Relaxed structures from a DFT study of interstitial H near the interface of monoclinic ZrO2(001) on amorphous SiO2

They can include metastable forms and reference structures, such as a clean host or a free molecule. Learned potentials proposed many of the starting structures, and made any amorphous part.

A periodic cell (HO178Si39Zr50, charge -1), relaxed in r2SCAN:
268
Lattice="11.5549 0 0 0.1303 11.6515 0 0 0 26.6745" pbc="T T T"
O 0.575 4.124 0.035
O 10.607 1.857 0.079
O 2.914 8.717 0.071
O 8.037 8.94 0.114
O 3.494 11.415 0.06
O 1.208 6.804 0.198
O 6.191 4.197 0.29
O 2.799 2.292 0.489
O 0.61 9.382 0.478
O 7.517 0.288 0.595
O 9.771 5.33 0.573
Zr 5.745 11.501 0.655
O 5.503 7.069 0.77
Zr 3.57 6.828 0.959
Zr 10.098 9.088 0.976
Zr 0.804 2.259 1.228
Zr 7.814 4.542 1.21
Zr 9.203 0.805 1.384
Zr 4.764 3.217 1.38
Zr 2.44 10.184 1.54
Zr 0.161 5.636 1.587
O 3.65 4.93 1.749
Zr 6.887 8.058 1.668
O 1.212 0.326 1.777
O 8.385 2.733 1.794
O 5.923 9.822 1.882
O 10.763 7.434 2.024
O 5.512 1.468 2.356
O 10.208 10.795 2.398
O 0.925 3.817 2.55
O 7.815 6.221 2.462
O 3.324 8.448 2.567
O 10.91 1.766 2.75
O 8.706 8.739 2.726
O 6.352 4.057 2.825
O 1.74 6.332 2.823
O 3.901 11.063 2.778
O 3.558 2.88 3.234
O 8.196 0.578 3.274
O 10.435 5.179 3.255
O 1.254 9.824 3.264
O 5.945 7.659 3.505
Zr 0.226 0.019 3.678
Zr 7.212 2.334 3.702
Zr 2.655 4.664 3.731
Zr 9.591 7.043 3.734
Zr 4.889 9.445 3.763
Zr 4.011 1.075 4.032
Zr 1.798 8.017 4.139
Zr 8.749 10.407 4.098
Zr 10.951 3.399 4.172
Zr 6.383 5.748 4.18
O 1.959 0.796 4.427
O 8.937 3.064 4.532
O 4.373 5.439 4.488
O 6.725 10.127 4.47
O 11.336 7.612 4.6
O 5.908 1.352 5.042
O 1.314 3.684 5.123
O 8.289 5.997 5.139
O 10.632 10.659 5.06
O 3.676 8.338 5.173
O 11.256 1.495 5.374
O 6.672 3.829 5.411
O 2.1 6.138 5.441
O 9.042 8.471 5.391
O 4.429 10.829 5.367
O 3.622 2.09 5.92
O 1.377 9.081 5.929
O 8.352 11.433 5.937
O 10.579 4.449 5.986
O 6.008 6.665 6.075
Zr 1.61 1.764 6.334
Zr 6.343 11.067 6.33
Zr 8.55 4.105 6.397
Zr 3.967 6.42 6.419
Zr 10.944 8.706 6.384
Zr 9.981 0.436 6.746
Zr 5.361 2.789 6.74
Zr 0.777 5.123 6.821
Zr 7.766 7.425 6.816
Zr 3.134 9.75 6.771
O 6.779 9.216 7.123
O 2.171 11.559 7.074
O 9.075 2.288 7.187
O 4.41 4.587 7.17
O 11.433 6.941 7.287
O 6.25 1.079 7.683
O 1.653 3.405 7.745
O 10.965 10.384 7.68
O 8.639 5.723 7.819
O 4.029 8.044 7.796
O 0.112 1.308 8.015
O 7.084 3.664 8.04
O 4.831 10.618 7.969
O 2.475 5.973 8.083
O 9.432 8.28 8.055
O 2.009 9.392 8.538
O 8.883 0.109 8.555
O 4.297 2.469 8.569
O 11.223 4.762 8.67
O 6.715 7.118 8.725
Zr 1.104 11.228 8.949
Zr 7.997 1.919 8.975
Zr 3.342 4.263 9.035
Zr 5.717 8.907 8.999
Zr 10.309 6.606 9.135
Zr 4.742 0.627 9.316
Zr 0.15 2.948 9.436
Zr 9.462 9.93 9.412
Zr 7.156 5.279 9.496
Zr 2.512 7.636 9.497
O 2.727 0.283 9.704
O 7.448 9.655 9.76
O 5.132 4.946 9.898
O 9.717 2.463 9.966
O 0.542 7.151 9.988
O 6.634 0.885 10.298
O 11.348 10.258 10.257
O 2.026 3.233 10.355
O 4.448 7.836 10.434
O 9.028 5.479 10.502
O 7.409 3.359 10.604
O 5.177 10.343 10.575
O 0.477 1.031 10.662
O 2.855 5.676 10.699
O 9.775 8.049 10.722
O 4.344 1.656 11.11
O 2.121 8.925 11.154
O 9.03 11.077 11.198
O 11.331 3.935 11.329
O 6.734 6.187 11.539
Zr 2.346 1.246 11.597
Zr 9.291 3.7 11.72
Zr 4.729 5.988 11.696
Zr 7.108 10.581 11.676
Zr 6.172 2.254 11.844
Zr 0.11 8.341 11.776
Zr 10.696 0.014 11.939
Zr 3.87 9.555 11.961
Zr 1.539 4.67 12.127
Zr 8.439 7.097 12.449
O 7.561 8.86 12.403
O 2.972 11.229 12.377
O 5.02 3.917 12.531
O 1.476 6.97 12.689
O 11.038 9.913 12.751
O 9.673 1.695 12.919
O 2.554 2.933 12.925
O 7.241 0.709 12.952
O 7.635 3.123 13.139
O 4.027 7.779 13.059
O 10.521 7.13 13.151
O 5.444 10.658 13.166
O 9.475 4.951 13.257
O 3.311 5.451 13.346
O 0.588 0.541 13.376
O 4.821 1.673 13.637
Si 4.019 3.171 13.602
Si 8.266 1.748 13.74
O 0.464 4.855 13.736
Si 2.751 6.944 13.684
Si 10.694 5.723 14.067
Si 5.009 0.131 14.295
O 7.942 6.913 14.336
O 1.559 9.762 14.378
Si 0.708 11.184 14.635
O 3.792 11.4 15.047
O 3.926 3.576 15.114
O 2.407 7.41 15.189
O 10.775 10.789 15.192
O 8.177 1.689 15.358
O 6.088 0.267 15.477
O 10.622 5.911 15.63
Si 1.745 8.801 15.702
O 9.251 8.638 15.75
O 1.335 0.182 15.944
Si 8.215 7.356 15.878
Si 10.465 9.556 16.229
Si 6.866 1.399 16.325
O 0.285 8.678 16.353
Si 2.905 11.217 16.375
O 5.978 2.754 16.533
O 6.828 7.944 16.476
Si 4.596 3.625 16.572
O 2.744 9.626 16.689
O 4.735 5.197 16.878
O 8.66 6.213 16.912
Si 10.346 6.074 17.341
O 0.524 6.064 17.535
O 3.423 0.341 17.622
O 3.498 2.989 17.56
O 10.13 10.25 17.633
O 7.203 0.771 17.772
O 4.707 7.721 17.862
Si 6.215 8.355 17.894
H 10.265 7.389 18.048
O 6.412 9.953 17.99
Si 4.358 6.153 18.14
Si 3.069 1.71 18.426
O 10.127 4.805 18.486
O 2.861 6.008 18.649
O 1.498 1.704 18.743
Si 7.072 11.179 18.81
Si 1.289 6.266 18.908
Si 10.086 10.678 19.173
O 5.347 5.6 19.294
O 6.863 7.76 19.28
O 10.802 0.387 19.385
O 8.502 10.867 19.525
O 1.142 7.752 19.574
O 3.978 1.762 19.747
Si 0.357 1.454 19.871
Si 10.859 4.417 19.877
O 5.953 11.499 19.933
O 0.723 5.202 20.007
O 11.134 2.831 20.092
Si 6.397 6.471 20.138
O 10.79 9.55 20.101
O 7.652 5.551 20.492
Si 0.685 8.945 20.52
O 1.837 10.114 20.477
Si 4.809 0.802 20.736
O 1.14 0.905 21.209
O 9.989 4.784 21.22
O 5.615 6.854 21.535
O 5.814 1.734 21.591
Si 2.192 11.26 21.582
O 3.79 11.625 21.568
Si 8.498 4.992 21.738
O 5.301 4.244 22.045
O 0.564 8.497 22.09
O 7.806 3.578 22.241
Si 6.288 3.019 22.427
Si 5.13 5.752 22.617
O 8.433 6.135 22.919
O 1.738 10.641 23.039
O 3.626 5.885 23.148
Si 0.766 9.37 23.431
O 6.059 5.878 23.948
O 6.082 2.514 23.965
O 10.9 9.879 24.004
Si 7.468 6.606 24.139
O 10.243 0.691 24.374
O 1.706 4.803 24.392
O 7.235 8.189 24.353
O 11.404 2.987 24.457
O 8.399 10.47 24.532
O 3.552 1.445 24.626
Si 3.243 5.231 24.589
O 1.357 8.448 24.628
O 10.751 5.482 24.827
Si 9.929 10.844 24.838
Si 4.816 2.461 24.942
O 4.124 3.914 24.973
Si 0.35 4.39 25.102
Si 11.218 1.609 25.239
Si 7.39 9.48 25.339
O 8.179 6.041 25.507
O 1.149 1.032 25.697
O 6.05 10.272 25.746
O 3.497 6.26 25.761
Si 9.767 6.226 25.869
Si 2.778 1.087 26.01
O 10.214 7.742 26.068
Si 1.415 8.286 26.227
O 5.25 1.857 26.404
O 10.075 10.851 26.461

A periodic cell (HO178Si39Zr50, charge +1), relaxed in r2SCAN:
268
Lattice="11.5549 0 0 0.1303 11.6515 0 0 0 26.6745" pbc="T T T"
O 0.553 4.107 0.045
O 10.611 1.831 0.094
O 2.905 8.696 0.083
O 8.027 8.907 0.097
O 3.492 11.405 0.056
O 1.181 6.786 0.193
O 6.223 4.187 0.299
O 2.796 2.287 0.478
O 9.754 5.345 0.536
O 0.603 9.377 0.494
O 7.518 0.26 0.601
Zr 5.743 11.484 0.681
O 5.493 7.062 0.756
Zr 3.569 6.814 0.99
Zr 10.09 9.07 0.987
Zr 0.81 2.242 1.241
Zr 7.839 4.514 1.234
Zr 9.199 0.784 1.399
Zr 4.784 3.206 1.389
Zr 2.445 10.174 1.548
Zr 0.15 5.617 1.593
Zr 6.882 8.031 1.669
O 1.221 0.312 1.782
O 8.395 2.702 1.814
O 3.672 4.914 1.766
O 5.937 9.801 1.894
O 10.753 7.414 2.022
O 5.518 1.45 2.36
O 10.209 10.77 2.399
O 7.811 6.201 2.467
O 0.922 3.801 2.556
O 3.325 8.431 2.574
O 8.7 8.716 2.731
O 10.914 1.742 2.757
O 6.356 4.028 2.834
O 1.744 6.311 2.815
O 3.915 11.044 2.774
O 3.551 2.851 3.227
O 10.413 5.149 3.239
O 8.19 0.546 3.281
O 1.257 9.804 3.267
O 5.927 7.625 3.496
Zr 7.211 2.304 3.716
Zr 2.656 4.638 3.733
Zr 9.584 7.019 3.739
Zr 0.355 11.645 3.682
Zr 4.891 9.418 3.769
Zr 4.01 1.054 4.035
Zr 1.797 7.996 4.141
Zr 8.746 10.38 4.105
Zr 10.95 3.374 4.174
Zr 6.38 5.723 4.183
O 1.962 0.76 4.439
O 8.939 3.033 4.54
O 4.373 5.399 4.508
O 6.726 10.081 4.491
O 11.336 7.582 4.602
O 5.902 1.321 5.051
O 1.313 3.657 5.126
O 8.284 5.97 5.138
O 10.629 10.634 5.063
O 3.674 8.31 5.179
O 11.256 1.468 5.374
O 6.671 3.799 5.418
O 2.1 6.113 5.444
O 9.047 8.442 5.408
O 4.429 10.801 5.374
O 3.618 2.078 5.918
O 1.375 9.062 5.929
O 8.348 11.414 5.937
O 10.578 4.429 5.982
O 6.007 6.653 6.075
Zr 1.61 1.735 6.333
Zr 6.342 11.037 6.337
Zr 8.551 4.077 6.393
Zr 3.967 6.395 6.423
Zr 10.951 8.673 6.39
Zr 9.981 0.409 6.736
Zr 5.356 2.762 6.741
Zr 0.78 5.095 6.816
Zr 7.765 7.396 6.818
Zr 3.136 9.722 6.773
O 2.185 11.536 7.098
O 9.071 2.256 7.194
O 4.423 4.568 7.196
O 6.799 9.197 7.156
O 11.434 6.909 7.294
O 6.247 1.056 7.692
O 10.959 10.359 7.682
O 1.653 3.379 7.752
O 8.633 5.698 7.809
O 4.028 8.02 7.806
O 0.11 1.277 8.005
O 7.081 3.637 8.041
O 4.832 10.588 7.979
O 2.473 5.948 8.092
O 9.439 8.24 8.092
O 8.862 0.063 8.549
O 1.995 9.351 8.536
O 4.283 2.432 8.575
O 11.218 4.729 8.666
O 6.698 7.076 8.729
Zr 1.099 11.188 8.943
Zr 7.975 1.878 8.96
Zr 3.344 4.232 9.036
Zr 5.712 8.871 9.003
Zr 10.315 6.559 9.138
Zr 4.731 0.594 9.327
Zr 0.152 2.909 9.419
Zr 9.443 9.91 9.396
Zr 7.149 5.242 9.474
Zr 2.505 7.609 9.498
O 2.728 0.208 9.746
O 7.455 9.573 9.806
O 5.138 4.908 9.936
O 9.713 2.413 9.959
O 0.531 7.141 10.001
O 6.623 0.838 10.307
O 11.324 10.197 10.264
O 2.018 3.191 10.362
O 4.435 7.794 10.447
O 9.01 5.419 10.46
O 0.466 0.98 10.619
O 7.394 3.307 10.592
O 5.186 10.303 10.582
O 2.852 5.631 10.701
O 9.764 7.963 10.82
O 4.338 1.636 11.126
O 2.108 8.941 11.158
O 9.022 11.059 11.19
O 11.325 3.911 11.319
Zr 2.323 1.206 11.605
O 6.749 6.182 11.603
Zr 9.274 3.652 11.658
Zr 4.743 5.962 11.705
Zr 7.112 10.536 11.683
Zr 6.164 2.216 11.844
Zr 0.106 8.335 11.788
Zr 10.811 11.64 11.901
Zr 3.86 9.546 11.957
Zr 1.553 4.631 12.092
Zr 8.478 7.093 12.455
O 7.599 8.837 12.478
O 3.051 11.241 12.451
O 5.022 3.864 12.578
O 1.475 6.959 12.647
O 11.053 9.929 12.79
O 9.69 1.661 12.916
O 2.545 2.91 12.926
O 7.244 0.688 12.964
O 7.653 3.102 13.122
O 4.019 7.793 13.083
O 0.675 0.641 13.245
O 9.421 4.984 13.159
O 5.498 10.601 13.166
O 10.569 7.126 13.285
O 3.303 5.456 13.353
Si 4.008 3.097 13.611
O 4.762 1.585 13.69
Si 8.281 1.73 13.722
O 0.471 4.839 13.724
Si 2.734 6.949 13.656
Si 10.66 5.624 14.003
Si 5.036 0.041 14.308
O 1.585 9.889 14.34
O 8.177 7.007 14.476
Si 0.833 11.364 14.55
O 3.902 3.548 15.118
O 2.318 7.464 15.146
O 3.95 11.085 15.153
O 10.891 11.094 15.186
O 8.203 1.705 15.354
O 6.126 0.263 15.477
O 10.446 5.372 15.6
Si 1.624 8.854 15.602
O 9.041 9.205 15.713
O 1.532 0.383 15.797
Si 8.336 7.728 15.885
O 11.629 8.685 16.04
Si 10.468 9.822 16.092
Si 6.885 1.415 16.293
Si 2.923 11.183 16.373
O 5.99 2.761 16.532
Si 4.593 3.607 16.555
O 6.882 7.891 16.556
O 2.451 9.662 16.76
O 4.747 5.183 16.87
Si 10.359 5.867 17.123
O 9.184 6.974 17.084
O 3.43 0.298 17.641
O 3.503 2.973 17.563
O 0.225 6.524 17.558
O 10.425 10.335 17.643
O 4.643 7.761 17.739
O 7.224 0.79 17.76
Si 6.149 8.375 17.887
Si 4.257 6.204 18.026
O 6.365 9.973 17.953
O 10.111 4.736 18.306
O 2.681 6.098 18.314
Si 3.086 1.683 18.415
O 1.506 1.681 18.755
Si 1.203 6.418 18.819
Si 7.028 11.199 18.759
Si 10.08 10.824 19.095
O 5.069 5.717 19.333
O 6.709 7.791 19.312
O 8.508 10.826 19.421
O 10.822 0.413 19.554
O 1.187 7.858 19.589
O 3.981 1.745 19.744
Si 10.797 4.445 19.773
O 0.628 5.298 19.832
Si 0.408 1.523 19.925
O 5.976 11.499 19.938
O 11.152 2.895 20.048
Si 6.211 6.497 20.156
O 10.719 9.552 20.16
O 7.469 5.532 20.398
O 1.779 10.267 20.484
Si 0.812 8.999 20.599
Si 4.834 0.819 20.742
H 10.037 9.114 20.695
O 9.862 4.882 21.018
O 1.182 1.026 21.28
O 5.842 1.759 21.563
Si 8.385 5.039 21.637
O 5.526 6.879 21.582
O 3.813 11.647 21.59
Si 2.213 11.367 21.654
O 5.276 4.256 22.049
O 0.566 8.55 22.113
O 7.788 3.614 22.191
Si 6.276 3.041 22.433
Si 5.088 5.749 22.665
O 8.366 6.215 22.775
O 1.738 10.678 23.057
O 3.59 5.875 23.189
Si 0.767 9.42 23.499
O 6.068 5.872 23.947
O 6.088 2.507 23.953
O 10.866 9.9 23.962
Si 7.466 6.641 24.084
O 7.213 8.216 24.305
O 10.231 0.688 24.377
O 1.713 4.72 24.401
O 11.36 2.98 24.465
O 8.38 10.469 24.525
O 3.564 1.436 24.623
Si 3.229 5.196 24.631
O 1.355 8.475 24.648
O 10.788 5.502 24.804
Si 9.9 10.851 24.852
Si 4.831 2.445 24.954
O 4.157 3.906 24.979
Si 0.34 4.37 25.114
Si 11.209 1.6 25.253
Si 7.37 9.476 25.341
O 8.228 6.061 25.393
O 1.15 1.019 25.669
O 3.464 6.233 25.79
Si 9.788 6.244 25.836
O 6.034 10.264 25.752
Si 2.778 1.078 26.008
O 10.235 7.761 26.041
Si 1.403 8.272 26.258
O 5.266 1.846 26.409
O 10.072 10.832 26.459

A periodic cell (HO178Si39Zr50, charge -1), relaxed in r2SCAN:
268
Lattice="11.5549 0 0 0.1303 11.6515 0 0 0 26.6745" pbc="T T T"
O 0.532 4.123 0.039
O 10.554 1.864 0.09
O 2.881 8.708 0.086
O 8 8.929 0.12
O 3.442 11.4 0.066
O 1.158 6.814 0.179
O 6.161 4.177 0.293
O 2.75 2.277 0.503
O 0.577 9.389 0.476
O 7.472 0.282 0.608
O 9.739 5.336 0.575
Zr 5.703 11.487 0.663
O 5.463 7.056 0.791
Zr 3.526 6.822 0.975
Zr 10.067 9.084 0.974
Zr 0.76 2.256 1.227
Zr 7.785 4.533 1.206
Zr 9.165 0.794 1.386
Zr 4.733 3.206 1.384
Zr 2.406 10.178 1.547
Zr 0.134 5.638 1.579
Zr 6.859 8.043 1.67
O 1.177 0.319 1.786
O 8.353 2.725 1.8
O 3.622 4.916 1.757
O 5.901 9.809 1.894
O 10.739 7.433 2.027
O 5.488 1.464 2.372
O 10.18 10.789 2.405
O 7.79 6.211 2.463
O 0.9 3.815 2.55
O 3.3 8.448 2.581
O 8.679 8.73 2.734
O 10.879 1.763 2.755
O 6.325 4.053 2.827
O 1.726 6.333 2.81
O 3.883 11.058 2.776
O 3.534 2.871 3.244
O 8.168 0.569 3.282
O 10.415 5.176 3.256
O 1.226 9.815 3.272
O 5.923 7.649 3.514
Zr 0.2 0.013 3.677
Zr 7.187 2.328 3.702
Zr 2.634 4.657 3.726
Zr 9.571 7.037 3.735
Zr 4.87 9.435 3.765
Zr 3.994 1.065 4.035
Zr 1.78 8.011 4.142
Zr 8.729 10.398 4.1
Zr 10.933 3.394 4.168
Zr 6.364 5.739 4.178
O 1.942 0.78 4.434
O 8.919 3.06 4.528
O 4.354 5.426 4.496
O 6.707 10.109 4.483
O 11.32 7.602 4.604
O 5.89 1.338 5.051
O 1.298 3.671 5.124
O 8.27 5.985 5.136
O 10.612 10.648 5.064
O 3.661 8.323 5.183
O 11.237 1.483 5.37
O 6.653 3.816 5.411
O 2.083 6.128 5.44
O 9.03 8.457 5.405
O 4.413 10.816 5.372
O 3.606 2.081 5.926
O 1.363 9.072 5.935
O 8.335 11.421 5.94
O 10.566 4.435 5.988
O 5.994 6.659 6.08
Zr 1.594 1.749 6.329
Zr 6.329 11.052 6.334
Zr 8.536 4.091 6.389
Zr 3.953 6.41 6.419
Zr 10.935 8.688 6.389
Zr 9.969 0.42 6.737
Zr 5.347 2.772 6.739
Zr 0.769 5.107 6.818
Zr 7.754 7.408 6.817
Zr 3.125 9.734 6.777
O 6.784 9.208 7.145
O 2.17 11.547 7.086
O 9.053 2.266 7.179
O 4.41 4.579 7.182
O 11.423 6.922 7.288
O 6.241 1.067 7.69
O 1.649 3.391 7.748
O 10.954 10.371 7.68
O 8.629 5.712 7.804
O 4.025 8.031 7.808
O 0.102 1.292 7.999
O 7.074 3.653 8.037
O 4.824 10.603 7.977
O 2.469 5.962 8.085
O 9.431 8.256 8.083
O 1.998 9.371 8.54
O 8.863 0.08 8.552
O 4.29 2.453 8.576
O 11.221 4.746 8.665
O 6.703 7.095 8.731
Zr 1.097 11.209 8.944
Zr 7.973 1.895 8.961
Zr 3.35 4.252 9.035
Zr 5.713 8.89 9.005
Zr 10.31 6.578 9.141
Zr 4.73 0.611 9.332
Zr 0.155 2.927 9.421
Zr 9.451 9.92 9.405
Zr 7.155 5.258 9.483
Zr 2.513 7.625 9.505
O 2.723 0.244 9.728
O 7.455 9.6 9.795
O 9.713 2.434 9.939
O 5.142 4.929 9.927
O 0.539 7.15 9.991
O 6.628 0.856 10.304
O 11.334 10.221 10.255
O 2.03 3.209 10.355
O 9.021 5.424 10.446
O 4.449 7.814 10.449
O 0.465 1.002 10.62
O 7.397 3.323 10.591
O 5.187 10.321 10.578
O 2.866 5.655 10.693
O 9.772 7.984 10.798
O 4.342 1.647 11.122
O 2.123 8.941 11.156
O 9.032 11.065 11.193
O 11.335 3.909 11.308
Zr 2.323 1.225 11.613
O 6.757 6.184 11.605
Zr 9.283 3.659 11.664
Zr 4.751 5.975 11.716
Zr 7.117 10.554 11.687
Zr 0.114 8.33 11.789
Zr 6.17 2.226 11.852
Zr 10.824 11.648 11.916
Zr 3.875 9.552 11.968
Zr 1.571 4.643 12.091
O 3.051 11.246 12.412
Zr 8.48 7.103 12.501
O 7.586 8.846 12.464
O 5.031 3.89 12.565
O 1.49 6.962 12.642
O 11.059 9.922 12.765
O 9.696 1.679 12.903
O 2.57 2.925 12.926
O 7.262 0.7 12.952
O 7.662 3.11 13.12
O 4.029 7.793 13.083
O 0.699 0.636 13.238
O 9.441 4.986 13.151
O 5.5 10.633 13.159
O 10.581 7.123 13.253
O 3.309 5.469 13.353
Si 4.029 3.127 13.623
O 4.802 1.621 13.672
Si 8.293 1.74 13.733
O 0.48 4.836 13.688
Si 2.735 6.963 13.673
Si 10.678 5.63 14.012
Si 5.06 0.077 14.314
O 1.59 9.891 14.345
O 8.198 7 14.478
Si 0.838 11.366 14.563
O 3.933 3.577 15.123
O 2.309 7.49 15.146
O 10.88 11.105 15.127
O 3.932 11.178 15.116
O 8.219 1.705 15.352
O 6.156 0.271 15.468
O 10.508 5.404 15.583
Si 1.648 8.89 15.648
O 9.117 9.163 15.642
O 1.518 0.385 15.812
Si 8.426 7.701 15.916
Si 10.461 9.889 16.137
O 0.122 8.794 16.154
Si 6.907 1.416 16.321
Si 2.948 11.237 16.384
O 6.015 2.771 16.503
Si 4.632 3.641 16.572
O 6.979 7.883 16.587
O 2.551 9.692 16.743
O 4.825 5.215 16.858
O 9.282 6.943 17.074
Si 10.458 5.811 17.168
O 0.336 6.481 17.547
O 3.466 0.375 17.616
O 3.542 3.024 17.574
O 10.258 10.519 17.59
O 7.217 0.801 17.776
O 4.767 7.776 17.78
Si 6.277 8.364 17.943
Si 4.346 6.224 18.05
O 6.49 9.957 18.001
O 10.225 4.571 18.184
O 2.781 6.166 18.291
Si 3.083 1.741 18.433
O 1.519 1.715 18.739
Si 7.104 11.21 18.821
Si 1.283 6.395 18.864
Si 10.146 10.819 19.169
O 5.194 5.685 19.322
O 6.834 7.741 19.349
O 10.801 0.523 19.506
O 8.547 10.911 19.505
O 1.263 7.829 19.63
O 4.01 1.782 19.741
Si 10.809 4.715 19.823
O 0.893 5.151 19.798
H 10.392 6.21 19.78
Si 0.357 1.651 19.898
O 5.963 11.502 19.929
O 11.186 3.038 20.018
O 10.828 9.598 19.991
Si 6.328 6.445 20.181
O 7.553 5.465 20.501
Si 0.705 9.034 20.51
O 1.812 10.239 20.485
Si 4.814 0.809 20.736
O 1.165 1.064 21.235
O 9.922 4.607 21.286
O 3.651 0.019 21.581
O 5.824 1.72 21.599
O 5.58 6.831 21.589
Si 2.162 11.384 21.593
Si 8.457 4.946 21.751
O 5.228 4.213 22.081
O 0.541 8.597 22.078
O 7.738 3.575 22.328
Si 6.237 3.003 22.463
Si 5.085 5.722 22.657
O 8.369 6.138 22.901
O 1.691 10.742 23.047
O 3.583 5.878 23.181
Si 0.748 9.448 23.43
O 6.013 2.474 23.989
O 6.016 5.843 23.987
O 10.872 9.908 24.024
Si 7.424 6.589 24.136
O 10.168 0.705 24.392
O 1.664 4.794 24.403
O 7.179 8.172 24.364
O 11.354 2.986 24.465
O 8.354 10.453 24.541
O 3.487 1.432 24.641
Si 3.198 5.217 24.614
O 1.347 8.51 24.62
O 10.714 5.487 24.828
Si 9.877 10.851 24.848
Si 4.752 2.44 24.961
O 4.071 3.898 25.013
Si 0.304 4.387 25.102
Si 11.159 1.613 25.247
Si 7.345 9.462 25.344
O 8.145 6.037 25.508
O 1.087 1.029 25.717
O 3.453 6.246 25.786
O 6.008 10.257 25.762
Si 9.73 6.228 25.867
Si 2.718 1.072 26.023
O 10.175 7.746 26.068
Si 1.384 8.298 26.216
O 5.193 1.835 26.423
O 10.025 10.856 26.473
